DFT results

Compound  Symmetry  Theory  Remark  ρ_calc [g cm⁻³]
K₃CuF₇  P4/mbm  DFT (r2SCAN)  elastically unstable  3.16
AgNiCo₂F₈  Cmmm  r2SCAN+U  elastically unstable  4.96
AlTa₄Te₈  F4̄3m  r2SCAN+rVV10  -  8.49
LiYbP₄O₁₂  C2/c  DFT (r2SCAN)  -  3.78
AgAsOF₄  P2₁/c  DFT (r2SCAN)  -  5.00
LaBi2  Cmcm  r2SCAN+rVV10  -  9.68
Ba₃Ag₈  Immm  DFT (r2SCAN)  -  6.94
Ba₂Cu₃F₁₀  C2/m  DFT (r2SCAN)  -  5.34